Computed values

formula & case & theory & remark & result \\
\hline
substrate-free TiO₂ film (tetragonal rutile, P42/mnm) with (110) orientation and 6 layers of cations & 2 × 1 lateral supercell, no passivation, Dy_Ti ×2 and V_O ×1 per 38 Å² cell, dopants in the outermost cation plane & r2SCAN+rVV10 & not checked against measurements; includes a lasting rearrangement of the host & mean Δ bond vector, doped vs undoped, in cation layer 1 from the dopant-side face 1.11 angstrom; mean Δ bond vector, doped vs undoped, in cation layer 2 from the dopant-side face 0.28 angstrom; mean Δ bond vector, doped vs undoped, in cation layer 3 from the dopant-side face 0.10 angstrom; mean Δ bond vector, doped vs undoped, in cation layer 4 from the dopant-side face 0.05 angstrom; mean Δ bond vector, doped vs undoped, in cation layer 5 from the dopant-side face 0.03 angstrom; mean Δ bond vector, doped vs undoped, in cation layer 6 from the dopant-side face 0.01 angstrom \\
a free-standing (001) film of 6 cation layers cut from polar orthorhombic (Pca21) ZrO2 & polar axis c, 1×2 cell, with 2 × (OH⁻ added on the positive face and H⁺ added on the negative face), doped with 2 Dy for Zr and 1 O vacancy per 53 Å² cell, dopants in the outermost cation layer at the polarization's negative face & r2SCAN+rVV10 & not checked against measurements & mean change on doping in the bond vectors of cation layer 1, counted from the polarization's positive face 0.01 angstrom; mean change on doping in the bond vectors of cation layer 2, counted from the polarization's positive face 0.01 angstrom; mean change on doping in the bond vectors of cation layer 3, counted from the polarization's positive face 0.02 angstrom; mean change on doping in the bond vectors of cation layer 4, counted from the polarization's positive face 0.06 angstrom; mean change on doping in the bond vectors of cation layer 5, counted from the polarization's positive face 0.23 angstrom; mean change on doping in the bond vectors of cation layer 6, counted from the polarization's positive face 0.73 angstrom \\